First-principles data

amorphous InGaZnO4 (cooled at 270 K/ps), Zn atom (bonded to 4 O; 3.81 Å from the defect) at interstitial H (charge -1; as H on metal; nearest metals Zn at 1.7 Å, In at 1.8 Å, Zn at 2.9 Å, Ga at 3.2 Å and In at 3.4 Å) | HSE06 on r2SCAN geometries (remark: such values missed their lab check; a learned potential made the glass; usually not the lowest form at this charge; includes a lasting rearrangement of the glass) | ⁶⁷Zn C_Q -19.4 MHz